DFT results

With r2SCAN+U, we obtain for a neutral nickel vacancy in triclinic perovskite bismuth nickel oxide (Wyckoff position 1h (0.5, 0.5, 0.5), in the Ni-rich limit) a change in total magnetic moment of 0.0 Bohr magnetons.
Calculations on a neutral silicon vacancy in G-lanthanum pyrosilicate [P21/c] (Wyckoff 4e, x = 0.41, y = 0.51, z = 0.68, silicon-rich growth conditions) with DFT-r2SCAN yield a change in total magnetic moment of 0.0 Bohr magnetons.
With DFT-r2SCAN, we obtain for a neutral germanium vacancy in BaAg2GeS4 [I-42m] (Ge-rich limit) a change in total magnetic moment of 0.0 Bohr magnetons.
With r2SCAN+U, we obtain for a neutral oxygen vacancy in Ca2V3O8 (calcium vanadium oxide) [C2/m] (Wyckoff position 4i (0.4, 0, 0.55), O-rich limit) a change in total magnetic moment of 2 Bohr magnetons.